First-principles data

optB86b-vdW predicts that CdCl2-type NiI2 (R-3m) has a volume of 28 Å³ per atom.